Computed values

## amorphous form of InGaZnO4, Ga atom (bonded to 4 O at 1.83 to 1.88 Å), defect-free quenched configuration #4
r2SCAN with semicore states results
remark: such values missed their lab check; a learned potential made the glass
⁷¹Ga C_Q: 16.8 MHz

## Q³ α-cristobalite SiO2(101) surface (4.9 SiOH nm⁻²), loss peak (mostly the O-H stretch of OH bonded to Si) in the infrared difference spectrum (after less before, reacting groups only, field normal to the surface, 20 cm-1 line width) of the step O-H* + SiPh(OMe)3 → O-SiPh(OMe)2* + MeOH, cell area 1.6 nm²
r2SCAN+rVV10 results
remark: such values missed their lab check in r2SCAN+rVV10; the product may have lower forms
harmonic vibrational wavenumber ν̃: 3772 1/cm